Calculated properties

amorphous InGaZnO4 of low density (5.53 g/cm³), O atom (bonded to 3 Ga; 2.87 Å from the defect) at an O vacancy (charge +2; the missing O was bonded to 1 In, 1 Ga and 1 Zn; nearest metals Zn at 2.4 Å, In at 2.5 Å, Ga at 2.7 Å, Zn at 3.0 Å and In at 3.2 Å) by LAK on r2SCAN geometries (remark: such values missed their lab check; a learned potential made the glass) -> ¹⁷O quadrupole coupling constant (C_Q) -3.78 MHz
a-In–Ga–Zn–O with cation ratio In:Ga:Zn = 1:3:2, O atom (bonded to 2 Ga and 2 Zn; 3.96 Å from the defect) at an O vacancy holding one H (charge -1; as H on metal; the missing O was bonded to 1 In, 1 Ga and 2 Zn; nearest metals Zn at 1.4 Å, Ga at 1.6 Å, Zn at 2.3 Å, In at 2.4 Å and Ga at 3.4 Å) by r2SCAN (remark: such values missed their lab check; a learned potential made the glass; it may ionize in a larger cell; metals trap two of the electrons, and in HSE06 such forms are almost never as stable as charge +1) -> ¹⁷O quadrupole coupling constant (C_Q) 1.27 MHz, EFG asymmetry parameter η 0.80
a-In–Ga–Zn–O with cation ratio In:Ga:Zn = 10:1:1, O atom (bonded to 2 In and 1 Ga; 3.20 Å from the defect) at interstitial H (charge +1; as a hydroxyl; nearest metals In at 2.6 Å, In at 2.6 Å, In at 3.0 Å, In at 3.1 Å and In at 3.2 Å) by r2SCAN (remark: such values missed their lab check; a learned potential made the glass; includes a lasting rearrangement of the glass) -> ¹⁷O quadrupole coupling constant (C_Q) 5.35 MHz, EFG asymmetry parameter η 0.49
amorphous In-Ga oxide (In:Ga = 1:1), O atom (neighbours Ga at 1.82 Å (which has 4 O), Ga at 1.90 Å (4 O), In at 2.25 Å (5 O), In at 2.56 Å (7 O); 2.57 Å from the defect) at an O vacancy (charge +2; the missing O was bonded to 2 In and 1 Ga; nearest metals Ga at 2.5 Å, In at 2.5 Å, In at 2.6 Å, Ga at 2.7 Å and In at 3.4 Å) by HSE06 on r2SCAN geometries (remark: such values missed their lab check; a learned potential made the glass) -> ¹⁷O quadrupole coupling constant (C_Q) 4.90 MHz, EFG asymmetry parameter η 0.35